## SrMg2Y (No. 123)
DFT-LDA results
ΔEf: -0.06 eV/atom

## Ba4HfSnO8 (No. 65)
mBEEF results
remark: doubtful: it includes the strain energy of another functional's geometry
ΔEf: -3.05 eV/atom

## Zr3Sc3Ru2Pt4 (I4/mmm)
DFT (r2SCAN) results
ΔEf: -1.03 eV/atom

## Na2Sn2O5 (No. 12)
DFT (r2SCAN) results
ΔEf: -1.64 eV/atom

## Sr2PtSe (No. 123)
PET-MAD-S 1.6+D3(BJ) (machine-learned potential) results
ΔEf: -1.48 eV/atom

## Nb2TeSe3 (No. 156)
r²SCAN+D3(BJ) results
ΔEf: -0.86 eV/atom

## MgInAlO4 (No. 74)
r²SCAN+D3(BJ)-ATM results
ΔEf: -2.65 eV/atom

## Rh2MnAl (No. 123)
optB88-vdW results
remark: doubtful: it includes the strain energy of another functional's geometry
ΔEf: -0.64 eV/atom